First-principles data

1. Sc$_3$TaO$_7$ (space group C222$_1$): PBE enthalpy of formation -3.3 eV/atom